Computed values

* V3MoO6 [R3, #146], temperature: 300: Boltzmann equation in PET-OMat, on a structure that the potential relaxed and DFT didn't (remark: without scattering by spins) isotropic average of the lattice thermal conductivity κl at room temperature from MLP-based BTE calculations 12.81 W/(m K), phonon thermal conductivity in the direction of highest conductivity at room temperature from Boltzmann transport calculations with an ML potential 12.82 W/(m K), κL along the lowest-κ direction at room temperature (MLIP, BTE) 12.79 W/(m K), ratio of κL along the most conductive direction to that along the least conductive at room temperature (Boltzmann transport, ML interatomic potential) 1.00, directionally averaged lattice thermal conductivity κL of the isotopically pure crystal at room temperature from the phonon BTE with an ML potential 12.99 W/(m K), a-axis lattice thermal conductivity at room temperature (BTE, machine-learned potential) 12.82 W/(m K)
* Ca3CoIrO6 [R-3c, #167]: r2SCAN meta-GGA volume 11.9 A^3/atom